First-principles data

crystal	symmetry	case	theory	remark	result
clean (010)-oriented NiSi surface (Pnma convention, b shorter than a and c)	-	N atom (bonded to 2 C and Ta, and to Si of the surface) of intact adsorbed Ta(NtBu)(NEt2)3, surface concentration Γ = 0.44 nm⁻²	r²SCAN ΔSCF on r²SCAN+rVV10 geometries	its lab check passed, but had no case like this; the thin slab distorts; the surface is metastable, as it has a lower form	N 1s core-level binding energy (CLBE, Fermi-level reference, aligned to one measured peak) 399.25 eV
wurtzite aluminum nitride	P63mc	silicon-vacancy pair (Si_Al–V_N), spin magnetic moments of 1 and 0 μB in charge states -1 and -2, respectively, metastable in charge state -2	DD-r²SCAN	one charge is never the lowest (negative U)	ε(−/2−) − Ev 6.03 eV; Ec − ε(−/2−) 0.62 eV
Na atom inserted into amorphous W64B20N16	-	largest-void insertion with ionic relaxation, mean of the per-site values	r²SCAN	a learned potential made the glass	Bader charge of Na at the transition state of the easiest hop 0.74 e; QTAIM atomic volume of Na at the saddle point of the hop with the smallest migration barrier 6.4 Å³; magnetic moment of Na at the saddle point of the lowest-barrier hop 0 μ_B; Na nearest-neighbor distance in the transition state of the easiest hop 2.18 angstrom
monoclinic zirconia	-	nitrogen incorporated on the oxygen sublattice, O site with Zr coordination number 3 and average bond distance 2.09 Å, supercell moment 1 μB for charge +4, 0 μB for charge +3, metastable atomic arrangement for charge +3	HISS	it has rearranged away from the named sites; one charge is never the lowest (negative U); such values missed their lab check	E_rel (q = +4, from the q = +3 geometry) 1.91 eV; dimensionless Huang–Rhys coupling constant S for the defect relaxing in charge state +4 from its charge +3 geometry 47; effective phonon energy ħΩ in charge state +4, along the +4/+3 configuration coordinate 37 meV; E_rel (q = +3, from the q = +4 geometry) 1.88 eV; dimensionless Huang–Rhys coupling constant S for the defect relaxing in charge state +3 from its charge +4 geometry 33; effective phonon energy ħΩ in charge state +3, along the +4/+3 configuration coordinate 55 meV
reaction TiF4(g) + Si3H8(g) → TiSi2(s) + SiF4(g) + 4 H2(g)	-	-	CCSD(T) with measured sublimation enthalpies and rev-vdW-DF2's formation energy of the solid	-	ΔH_298K for the reaction -2.94 eV
α-cristobalite SiO2(101) with 2.4 OSiMe3 and 2.4 OH per nm²	-	Cl atom (bonded to Al; one of 2 alike) of intact adsorbed AlMeCl2, coverage 0.61 per nm²	r²SCAN ΔSCF on r²SCAN+rVV10 geometries	not checked against measurements; one of several forms of this termination	core-level Cl 2p3/2 binding-energy shift (relative to Cl bonded to Al in gaseous AlMeCl2) -2.25 eV; initial-state part of the Cl 2p3/2 shift (relative to Cl bonded to Al in gaseous AlMeCl2) -1.18 eV; final-state (screening) part of the Cl 2p3/2 shift (relative to Cl bonded to Al in gaseous AlMeCl2) -1.07 eV
rhodium silicide	P213	cleavage along the (100) plane, B20 structure, split where atomic planes are 1.43 Å apart, Rh and Si exposed on either face	RPBE on rescaled r²SCAN geometries	not checked against measurements	relaxed cleavage energy (sum over both faces, 1×1 cell) 2.43 J m-2; unrelaxed cleavage energy (total for both faces) 2.71 J m-2; ideal cleavage strength (rigid separation, estimated at the opening where the r2SCAN stress peaks) 22.1 GPa
niobium	Im-3m	rhodium replacing niobium at the pure edge (1/2)⟨111⟩ dislocation, b = 1/2⟨111⟩, line direction ⟨112⟩, slip plane (110), defect spacing of 8.0 Å along the line	PBEsol	the same calculation in r2SCAN missed its lab check in other metals	segregation energy to the dislocation, sign chosen so that positive means attraction 0.19 eV
the gas-phase protolysis Rh(acac)(cod) + HN(CH3)2 → Rh(N(CH3)2)(cod) + Hacac	-	Hacac: acetylacetone (enol), acac: acetylacetonate, cod: 1,5-cyclooctadiene	ωB97X-D3(BJ)	-	molar reaction entropy ΔrS at T = 298 K and p = 1 bar 24.2 J/(mol K); zero-point energy correction to the reaction enthalpy -6.8 kJ mol⁻¹
Fe_Ga substitutional defect at the 180° DW on (21-30) in wz-GaN	-	IDB* domain wall, kink-to-kink distance 2½ cells, step carried by the kinks already present, charge state q = 0, planar defect density of 1 per 87 Å² of wall	LDA on r²SCAN+rVV10 geometries	not checked against measurements	defect–domain-wall binding energy (positive = attractive) 0.099 eV; absolute difference in defect energy between the two domains 0.000 eV
CHCN(ads) → CH(ads) + CN(ads) on η2-phase CuAl(001), Al/Cu-terminated, Miller indices referred to axes b < c < a	-	-	r²SCAN+rVV10//rev-vdW-DF2	the same calculation in rev-vdW-DF2 missed its lab check	activation energy from the adsorbed reactant 2.20 eV
the reaction NH2NH* → NH2* + NH* on Ir(100)	-	-	r²SCAN+rVV10//rev-vdW-DF2	the same calculation in rev-vdW-DF2 missed its lab check	activation energy from the adsorbed reactant 0.44 eV